compound, symmetry, system, functional, remark, result, expt.
Co2Th3N5, Immm, -, r2SCAN+rVV10, -, volume 13.4 Å³ per atom, -
CaCu2SnSe4, I-4, -, r2SCAN meta-GGA, -, volume 25.9 Å³ per atom, -
BaAgB3O6, C2221, -, DFT (PBEsol), -, formation energy -2.26 eV per atom, -
K2Hg (10-11), P63/mmc, -, r2SCAN+rVV10, -, work function 2.28 eV, -
HfZrN2, P63/mmc, (10-10) surface, r2SCAN meta-GGA, -, surface energy 2.19 J/m², -
CaHg3O2, C2/m, -, r2SCAN meta-GGA, -, density 9.74 g/cm³; energy above competing phases 55 meV/atom; cohesive energy 2.75 eV/atom, -
HfTiO4, P21212, -, r2SCAN meta-GGA, -, density 7.15 g/cm³; energy above competing phases 44 meV/atom; cohesive energy 7.25 eV/atom, HfTiO4 (Pbcn): density = 7.21 g/cm³
Li4Ho3ScTe8, P-3m1, -, r2SCAN+rVV10, -, shear modulus 25 GPa; Young's modulus 62 GPa, -
SnGe2O6, P42/mnm, (101) surface, r2SCAN meta-GGA, -, ionization potential 8.20 eV, -
diindium selenide, P-3m1, -, r2SCAN+D4, -, volume 27.0 Å³ per atom, -
Bi4Al5Ir3O18 (001), P2, -, r2SCAN meta-GGA, -, work function 5.82 eV, -
Rb3VSe3S, Pnma, -, r2SCAN+rVV10, -, net magnetic moment 0.00 μB per atom, -
HeLa2Ru4P4, Pm, no spin, r2SCAN meta-GGA, -, formation energy -0.95 eV per atom, -
Y4GeS4 (31-2), C2/m, -, r2SCAN meta-GGA, -, surface energy 0.63 J/m², -
Sb4Si3O12, I-43d, -, r2SCAN meta-GGA, -, formation energy -2.17 eV per atom, -
Cu24Al7As, Pm-3m, dilute As impurity, r2SCAN meta-GGA, -, heat of solution of the dopant 0.54 eV; heat of solution of the dopant at saturation 1.18 eV; change of volume by one atom of the dopant 2.5 Å³; binding energy of the dopant with a vacancy 0.25 eV, -
Pb2(BF4)F3, P-1, -, r2SCAN+rVV10, -, volume 13.9 Å³ per atom, -
CaMn(PO4)2, C2/m, -, r2SCAN+U, -, formation energy -2.59 eV per atom, -
CuFe3(PO4)4, Pm, -, r2SCAN+U+rVV10, -, formation energy -2.03 eV per atom, -
YPb2Ge, Cmcm, -, DFT-LDA, -, volume 25.1 Å³ per atom, -
Zr2Cd3, I4/mmm, -, r2SCAN meta-GGA, the magnetic order is undecided, largest atomic moment 0.51 μB; magnetisation 0.16 T; size of the spin polarisation at Fermi level 20 %; lead of parallel spins over the best other order 1 meV per magnetic atom, -
Ta13Fe2, Pnnm, -, r2SCAN meta-GGA, -, formation energy 0.01 eV per atom, -
NaSr5GeSe5, P-42m, -, r2SCAN meta-GGA, -, net magnetic moment 0.00 μB per atom, -
La2Ni3CuSb4, P-4m2, -, r2SCAN meta-GGA, -, calculated band gap 0.00 eV, -